DFT results

312 MAX phase Ti$_{3}$C$_{2}$Ge (at 1.5 GPa) was studied in DFT-PBEsol, where its density of states within about 0.4 eV of the Fermi energy equals 0.303 states/eV per atom.
Within DFT-PBEsol, ZrVTa$_{2}$Ti$_{2}$C$_{6}$ in P3m1, No. 156 (-1% biaxial strain in the (0001) plane) is found to have a density of states within about 0.4 eV of the Fermi energy of 0.308 states/eV per atom, a strain energy of 3.937 meV/atom and an average in-plane stress (tensile positive) of -6.106 GPa.
Within DFT-PBE, hafnium monosilicide in P6$_{3}$/mmc, No. 194 (started as NiAs type) is found to have a density of states within about 0.4 eV of the Fermi energy of 0.363 states/eV per atom and a relative energy E$_{rel}$ (reference: Cmmm structure) of 17.64 meV/atom.
Within BLYP, CoRu3Si8 in R-3m (on the lattice of CoNi3Si8) is found to have a density of states within about 0.4 eV of the Fermi energy of 0.479 states/eV per atom.